formula & symmetry & system & functional & frequency at 50% cumulative lattice thermal conductivity for 100 nm grains [1/cm] & frequency at 90% cumulative lattice thermal conductivity for 100 nm grains [1/cm] \\
\hline
AgAuAl2O4 & P-6m2 & at 600 K & r²SCAN & 163 & 414 \\